Computed values

Calculations on a two-dimensional (2D) nanosheet of monoclinic HfVS2Se2 (Cm, No. 8) (2L) with HSE06+D3(BJ) yield a net moment of 0.19 μB per atom.
With PET-OMat-S (machine-learned potential), we obtain for monoclinic TaV3Fe4P4 (Pm, No. 6) a volume of 11.8 Å³ per atom.
Calculations on the point defect Te_Cd^0 (site 2 of 2) in rhombohedral BeCd2Zn5Te8 (R3m, No. 160) (48-atom simulation cell) with DFT-r2SCAN yield a net spin moment of the cell of 2 μB and a largest spin moment on one atom of 0.681 μB.
Calculations on CaLaIrZn (C2) with DFT-HSE06 yield a volume of 25.0 Å³ per atom.
With DFT-PBEsol, we obtain for Cr5S8 (C2/m) (remark: not the ground state) a density of states within about 0.4 eV of the Fermi level of 0.469 states/eV per atom, a spin polarisation near the Fermi level of 40.04 % and a largest spin moment on one atom of 2.475 μB.
With DFT-PBEsol, we obtain for orthorhombic ordered Sn0.75Ge0.25Te0.625Se0.375 (Immm, No. 71) an energy of formation of -0.26 eV per atom.
Calculations on the point defect Sn_P (next to 4 Ga) in trigonal Ga2Al4N3P3 (P3m1, No. 156) (1/12 substitution) with optPBE-vdW (remark: doubtful: it includes the strain energy of another functional's geometry) yield a substitution energy of 2.46 eV.
Calculations on the point defect H_i^0 in CsCl-type CaPd (32-atom supercell, Ca-rich conditions) with DFT-r2SCAN yield a defect formation energy of -0.53 eV.
With HSE12s, we obtain for the (11-20) face of rhombohedral Sr2RhZn (R3m, No. 160) (film thickness 6.5 Å) a work function of 3.00 eV.
Calculations on orthorhombic ordered Sn0.25Ge0.75 (Pmm2, No. 25) with DFT (LDA) (remark: doubtful: it includes the strain energy of another functional's geometry) yield an energy of formation of 0.07 eV per atom.
Calculations on a neutral Hf vacancy in Hf2Pt9Bi (P4/mmm) (24-atom cell, from the pure elements) with DFT-HSE06 (remark: doubtful: it includes the strain energy of another functional's geometry) yield a defect formation energy of 5.42 eV.
Calculations on the (0001) face of rhombohedral holmium oxyfluoride (R-3m, No. 166) (film thickness 12.5 Å) with DFT-PBEsol (remark: doubtful: the run may have ended in a false, metastable or unconverged electronic or spin state) yield a surface energy of 1.17 J/m².
Calculations on the point defect O_F in cubic perovskite cesium strontium fluoride (1/21 substitution) with DFT-PBEsol yield a net spin moment of the cell of 1 μB and a largest spin moment on one atom of 0.902 μB.
With HSEsol, we obtain for the (010) face of orthorhombic CrMoAs2 (Pmc2_1, No. 26) (film thickness 18.7 Å) a calculated band gap of 0.00 eV.
With DFT-r2SCAN, we obtain for TaIrRhCo (P-1) a density of 16.16 g/cm³, a mean distance to the nearest neighbour of 2.678 Å and a mean distance from Ta to its 12 nearest neighbours of 2.689 Å.
With MS1, we obtain for the point defect Vac_Nb^0 (next to 6 Se) in trigonal NbWS2Se2 (P3m1, No. 156) (48-atom simulation cell) a density of states within about 0.4 eV of the Fermi level of 0.287 states/eV per atom.